Ir-Zn compound IrZn₂ in P6̄2m / HSE06 / density of states within about 0.2 eV of the Fermi level: 0.249 states/eV per atom
SrCa4S5 in C2/m / r2SCAN / static dielectric constant: 10.9